Crystal  Space group  Case  Method  Least direct gap by G0W0 from HSE06 [eV]  Excess of the least direct gap over the band gap by G0W0 from HSE06 [eV]
inverse spinel zinc orthostannate  Imma  start: HSE06  G0W0 from HSE06  3.74  0.05
CoRh(BO3)2  R-3  start: HSE06  G0W0 from HSE06  3.57  0.03